Crystal; Space group; System; Functional; Remark; Result
inward diffusion of N at the Si-terminated TaSi2(10-12) surface; -; 1.0 N atoms/nm², from its most stable site on the surface to that up to 2.15 Å deep; RPBE on rescaled rev-vdW-DF2 geometries; not checked against measurements; effective barrier for the overall process, ZPE not included 2.23 eV
Ni(acac)2 adsorbed on Al/Ni-terminated NiAl(110) precovered with 7.3 CH3 per nm²; -; 1.64 nm² cell, acac: acetylacetonate; RPBE//rev-vdW-DF2; the same calculation in rev-vdW-DF2 missed its lab check on clean surfaces; binding energy to the surface (negative if bound) 0.78 eV
monoclinic HfO2; P21/c; Li on the Hf site (Li_Hf), net spin 2 μB at charge +1 and 1 μB at charge 0; DFT (r2SCAN); "the same atoms are lower as another defect; one charge would lose its carrier to a band; this method missed its lab check"; "transition level ε(+/0) measured from the VBM -0.06 eV; transition level ε(+/0) measured down from the CBM 4.64 eV"
Au; Fm-3m; free-standing 1.17 nm thick (110) film, 8 atomic layers, 300 K, current along [1-10]; DFT (r2SCAN); not checked against measurements; "ballistic conductance divided by width (G_b/W) 13.9 G₀/nm; G_ballistic/A 0.924 ×10¹⁵ S/m²; bulk-normalized ballistic conductance per area 1.02; conductivity relative to bulk at the same constant relaxation time 0.947"
wurtzite InN; P63mc; Sb on the In site (Sb_In), charge +2; DFT-PBEsol; -; d_Sb–N (4 nearest N) 2.04 angstrom
alpha-quartz SiO2; P3221; Be on Si's site, charge -1, spin 1/2, about C1 symmetry, nucleus: Be with 4 O at 1.55 to 1.65 Å, part of the defect, 1.65 Å from the atom with the most spin; r²SCAN on HSE06 geometries; -; "⁹Be Fermi contact parameter 4.01 MHz; dipolar hyperfine coupling constant T of ⁹Be (A∥ = a_iso + 2T) 0.93 MHz; beryllium-9 nuclear quadrupole coupling constant (NQCC) 0.83 MHz; site spin magnetisation (Voronoi-cell integration) -0.011 electrons"
SF4 on clean Co(0001); -; coverage 1.19 per nm², intact; r²SCAN+rVV10; at best metastable, as a reacted form is lower in r2SCAN+rVV10; "Bader net charge on the adsorbed molecule or its fragments -0.75 e; adsorption-induced work function change 0.52 eV; modulus of the adsorbate's Hirshfeld-projected spin magnetic moment 0.27 μ_B"
BOC(CH3)(CHC(CH3)(O)) adsorbed on Mo(110); -; -; rev-vdW-DF2; some starts fell apart, so it may be short-lived; "net adsorbate charge (Bader partitioning of the electron density) -1.56 e; work function shift on adsorption at 1 adsorbate per 1.12 nm² -0.35 eV; highest harmonic vibrational frequency of the adsorbate 3026 cm-1"
bare (110) face of RuAl; -; "F atom (bonded to C; one of 2 alike) of intact adsorbed CF3, coverage 1.00 per nm²"; r²SCAN ΔSCF on r²SCAN+rVV10 geometries; "its lab check passed, but had no case like this; at best metastable, as a reacted form is lower"; F 1s core-level binding energy (CLBE, Fermi-level reference, aligned to one measured peak) 686.05 eV
gas-phase reaction AlH(N(CH3)2)2 → AlH2(N(CH3)2) + CH3NCH2; -; -; transition-state theory on ωB97M(2)//PBE0-D3(BJ) with Lindemann falloff; the same calculation in ωB97M-V missed its lab check on main-group rates; log10 of the rate coefficient in s⁻¹ at 300 °C with N2 as bath gas at 100 Pa -3.5
YPt2Si2; P4/nmm; r2SCAN structure; HSE06 + Boltzmann transport with a constant mean free path; not checked against measurements; "transverse ordinary magnetoresistance Δρ/ρ_0 (three-axis mean, B × mean free path = 100 T·nm) 2.5 %; transverse ordinary magnetoresistance Δρ/ρ_0 (three-axis mean, B × mean free path = 1000 T·nm) 54 %; longitudinal orbital MR (three-axis average, field × mean free path = 100 T nm) 1.1 %; longitudinal orbital MR (three-axis average, field × mean free path = 1000 T nm) 15 %"
thiophene adsorbed on bare θ-TaN(0001), ending in Ta; -; coverage 1.12 per nm², intact; rev-vdW-DF2; "the same calculation in r2SCAN+rVV10 missed its lab check; the surface is metastable, as it has a lower form; at best metastable, as a reacted form is lower in r2SCAN+rVV10"; ΔE_ads (negative means binding) -3.47 eV
gas-phase reaction HfH4 → HfH3 + H; -; -; a collision-limit estimate on CCSD(T)//PBE0-D3(BJ); not checked against measurements; "log10 of the upper limit to the high-pressure-limit rate constant (s⁻¹) at 200 °C -19.7; log10 of the upper limit to the high-pressure-limit rate constant (s⁻¹) at 300 °C -13.2; log10 of the upper limit to the high-pressure-limit rate constant (s⁻¹) at 400 °C -8.7"
nickel silicide (NiSi2); Fm-3m; missing Si atom (V_Si); DFT-PBEsol; "the same calculation in r2SCAN missed its lab check on diffusion in compounds; which defect holds an off-stoichiometry is unsure"; effective E_f of the defect in stoichiometric material at 300 °C 0.75 eV
TiCl2* decomposition to TiCl* + Cl* on the Si termination of C49-TiSi2(021) in the a < c < b cell setting; -; -; harmonic transition-state theory on r²SCAN+rVV10//rev-vdW-DF2; the same calculation in rev-vdW-DF2 missed its lab check on barriers; "base-10 logarithm of the forward reaction rate constant in s⁻¹ at 200 °C 11.2; base-10 logarithm of the forward reaction rate constant in s⁻¹ at 300 °C 11.5; base-10 logarithm of the forward reaction rate constant in s⁻¹ at 400 °C 11.7; log10 of the reverse reaction rate per site in s⁻¹ at unit coverages and 300 °C 8.1"
gas-phase dissociation IrCp(C2Me2)(CO)⁻ (rearranged) → Ir(C2Me2)(CO) + Cp⁻; -; C2Me2: 2-butyne; ωB97M-V//ωB97X-D3(BJ); not checked against measurements; E_diss at 0 K 2.14 eV